Computed values

compound  symmetry  case  theory  remark  net magnetic moment μ [μB/atom]
ReWS3Se  P3m1  -  LDA  -  0.1
Mo3Nb2Cr3N8  Pm  -  r2SCAN  not the ground state  0.4
NiVAs2  Pmn21  ε_[100] = -0.8%, uniaxial  PBEsol  -  0.2
MoCo3  Pm-3m  -  PBEsol  -  0.1